DFT results

Crystal; System; Method; Remark; Result
HCO adsorbed on Mo(110) precovered with 2.9 (CH3)3CN per nm²; 1.75 nm² cell; rev-vdW-DF2; -; "d_min(C–Mo), adsorbate C to surface Mo 2.12 angstrom; d_min(O–Mo), adsorbate O to surface Mo 2.11 angstrom; internal C-H bond length of the adsorbate 1.10 angstrom; internal C-O bond length of the adsorbate 1.43 angstrom"
amorphous In-Ga-Zn oxide (In:Ga:Zn = 1:2:1); Ga atom (bonded to 4 O at 1.79 to 1.88 Å), defect-free, quenched sample 5; r²SCAN with semicore states; "such values missed their lab check; a learned potential made the glass"; ⁷¹Ga QCC (C_Q) -23.5 MHz